DFT results

At the r2SCAN+SOC level, a (001) slab of scandium monoarsenide (roughly 14 angstroms thick) shows an electronic DOS in a window of about ±0.2 eV centered on the Fermi energy of 0.095 states/eV per atom.
At the GW (G0W0@r2SCAN) level, a neutral Se vacancy (site 1 of 5) in Sc2Ge2Se5 (space group Cm) (supercell size: 36 atoms) (remark: doubtful) shows a theoretical largest Eg near the Fermi energy of 0.724 eV and a theoretical ε(lowest unoccupied) − ε(highest occupied) of 0.724 eV.
At the DFT (PBEsol) level, Cd2Rb2OSe2 (space group C2/m) shows a lowest optical phonon frequency at Γ (imaginary shown as negative) of 59.07 cm⁻¹.
According to PET-OMAD-S (machine-learned potential), PbSr3Te4 (space group P4/mmm) has a lowest optical phonon frequency at Γ (imaginary shown as negative) of 21.16 cm⁻¹.
At the DFT (PBEsol) level, neutral interstitial H in PdRb2SSe (space group Cmc21) (supercell size: 30 atoms) shows a total spin magnetic moment of the cell of 0.966 μB and a largest single-site spin moment (m_max) of 0.185 μB.
According to r2SCAN meta-GGA, Al7Co2Fe2 (space group C2/m) has a formation enthalpy of -0.3 eV atom⁻¹.
At the r2SCAN+SOC level, the (0001) surface of In2Hf6N (space group P-3m1) (film thickness 20.4 Å) shows a work function of 4.3 eV.
According to HSE12s, NiPdFe2Mn2 (space group Amm2) has a theoretical band gap of 0.0 eV.